First-principles data

orthorhombic ordered Ga0.5Al0.5Sb (space group Pmn2_1, no. 31)
functional: DFT (LDA)
hole mass (harmonic mean over directions): 0.114 m_e

tetragonal LaYAl2O6 (space group I-42m, no. 121), -4.5% axial strain in the [001] direction
functional: DFT (PBE)
remark: doubtful
hole mass (harmonic mean over directions): 1.923 m_e